First-principles data

bismuth(III) arsenate (No. 60) | HISS | calculated bandgap energy: 4.96 eV
ordered Cs1.5Li0.5Mo0.5W0.5O4 (No. 156) | PET-OMat-S (machine-learned potential) | shear modulus (VRH average): 5.92 GPa | Hill Young's modulus E_H: 15.93 GPa | elastic tensor component C11: 37.44 GPa | elastic tensor component C12: 18.35 GPa | elastic tensor component C13: 7.06 GPa | elastic tensor component C33: 23.73 GPa
HfCo3Zn2 (P4/mmm) | PET-OMat-S (machine-learned potential) | shear modulus (VRH average): 63.14 GPa | Hill Young's modulus E_H: 165.9 GPa | elastic tensor component C11: 189.5 GPa | elastic tensor component C12: 135.2 GPa | elastic tensor component C13: 111.8 GPa | elastic tensor component C33: 244.6 GPa
Li10N3Br (No. 187), (0001) plane strained biaxially by -1% | PBEsol+D3(BJ) | strain energy per atom: 1.245 meV per atom | mean in-plane stress (negative in compression): -1.398 GPa
Ir5Co (P4/mmm) | DFT-PBEsol | bulk modulus B: 355 GPa
ordered Rb0.5Li0.5Br (No. 71), [100] axis strained uniaxially by -0.75% | DFT-PBEsol (remark: without LO-TO splitting) | highest optical phonon frequency at Γ: 373 cm-1
TeSeO6 (No. 155), 2/2 SL | DFT-r2SCAN | calculated bandgap energy: 1.43 eV
CoAg5 (No. 65) | DFT-r2SCAN (remark: not the ground state) | atomic volume: 16.5 Å³ per atom
tetragonal yttrium orthoniobate | DFT-r2SCAN | lattice parameter a: 5.198 angstrom | unit-cell parameter c: 10.98 angstrom | density: 5.502 g/cm3 | ⟨d_NN⟩: 1.951 angstrom [experimental value: a = 5.186, c = 11.075 Å (scheelite type), density = 5.7 g/cm³ (fergusonite, tetragonal, natural mineral)]
Hf2MoIn (No. 123) | DFT-r2SCAN | atomic volume: 20.0 Å³ per atom
ordered Mg0.25Cd0.75S (No. 156), [0001] axis strained uniaxially by +3% | DFT-r2SCAN | lowest ω_opt(Γ) (< 0 if imaginary): 36.01 cm-1 | average ε_∞: 4.948 | long-wavelength index of refraction (isotropic average): 2.224
BaMgPd2Zn2 (No. 164), (11-20) plane strained biaxially by +1% | DFT-HSE06 | lowest ω_opt(Γ) (< 0 if imaginary): 54.67 cm-1
rutile stannic oxide (No. 136), under +1.5% shear between [001] and [110] | DFT-HSE06 | calculated bandgap energy: 2.79 eV [experimental value: unstrained SnO2 (rutile, P42/mnm): band gap = 3.5 eV]
Cs2Ag2HfSe3S (No. 1) | MACE-MPA-0 (machine-learned potential) | bulk modulus B: 21 GPa
ZrTiSb2O (C2/m) | DFT-r2SCAN | ΔH_f: -1.32 eV atom⁻¹
Cs2Au2Zn2TeSe3 (Cm) | r2SCAN+D4 | ΔH_f: -0.81 eV atom⁻¹